La6UO12 in R-3 by HSE06 → calculated least direct gap 3.98 eV, calculated band gap with spin-orbit coupling 3.81 eV, density 6.68 g/cm³, energy above competing phases -68 meV/atom
MgZnS2 in P-4m2 by HSEsol → calculated least direct gap 3.72 eV, density 3.07 g/cm³, energy above competing phases 45 meV/atom